Simulation summary

DFT-PBEsol gives the band of the scissor of CH2 bonded to C and N (mixed with the antisymmetric deformation of CH3 bonded to C; 2 modes per cell) at the reacting site after the step Si-H* + Hf(NEtMe)4 → Si-Hf(NEtMe)3* + HNEtMe on hydrogen-terminated silicon (111) with one hydrogen atom on every surface atom (lateral cell size 1.2 nm²) (remark: not checked against measurements; the product may have lower forms) a surface-normal component of the infrared intensity per cell of 0.4 km/mol.
DFT-PBEsol gives the band of the bend of CH bonded to two C and Hf (mixed with the rock of CH3 bonded to N; the 2nd highest in wavenumber of 5 such; 2 modes per cell) at the reacting site before the step O-Hf(C5H5)(NMe2)2* → O-HfH(C5H5)(NMe2)* + MeN=CH2 (earlier: HfCp(NMe2)3 binds at O-H and loses NMe2 as HNMe2) on α-cristobalite SiO2(101) surface with 4.9 single silanol groups per nm² (lateral cell size 1.6 nm²) (remark: not checked against measurements; rough, from few k-points) an infrared intensity per cell, sum of the two in-plane polarizations of 11 km/mol.